Simulation summary

| Compound | System | Method | Remark | IP [eV] |
|---|---|---|---|---|
| Cu2WS2Se2 | isolated sheet | LDA | doubtful | 5.78 |
| cobalt(II) chloride | isolated sheet | HSEsol | - | 7.75 |
| diphosphorus triselenide | isolated sheet | PBE | - | 5.37 |
| NbReS4 | isolated sheet, in-plane strain: +4.8%, biaxial | PBEsol | - | 5.52 |
| GaAlTe2 | isolated sheet, in-plane strain: +0.8%, biaxial | PBE0@PBE | doubtful | 6.25 |
| TiSTe | isolated sheet, keeping the HfSTe lattice | HSEsol | - | 5.21 |
| W2S3Se | isolated sheet | PBEsol | doubtful | 5.74 |
| silicon disulfide | isolated sheet, keeping the GeS2 lattice | PBEsol | - | 5.83 |
| molybdenum disulphide | isolated sheet | HSE06 | - | 6.32 |
| HfZrSn4S12 | sheet, +2% uniaxial strain along a shortest lattice vector | LAK | - | 7.27 |
| TlBr | sheet, +0.8% biaxial strain in its plane | PBE | - | 5.50 |
| CdBiSe2Cl | isolated sheet | HSE06@PBE | - | 6.16 |